First-principles data

elementary step HCOOH* ⟶ HCOO* + H* on a Rh(111) surface precovered with hexafluoroacetylacetonate at 1.3 nm⁻², 1.57 nm² cell, hfac: hexafluoroacetylacetonate by optB88-vdW//rev-vdW-DF2 (remark: not checked against measurements) -> ΔE_rxn (species adsorbed separately) -0.55 eV